Computed values

Ag1 Ba6 O2 (C2/c) / r²SCAN+rVV10 / average Bader charge of Ba 0.80 e / average Bader charge of Ag -1.77 e / average Bader charge of O -1.50 e
Ca5AuZn4 (P4/mmm) / DFT-r2SCAN / average Bader charge of Ca 1.31 e / average Bader charge of Au -1.53 e / average Bader charge of Zn -1.26 e
Mo1 Ni6 V1 (Pmm2) / DFT-r2SCAN / average Bader charge of V 1.18 e / average Bader charge of Mo 0.78 e / average Bader charge of Ni -0.33 e
Na1 Te8 V5 (Cm) / r²SCAN+rVV10 / average Bader charge of Na 0.88 e / average Bader charge of V 1.14 e / average Bader charge of Te -0.82 e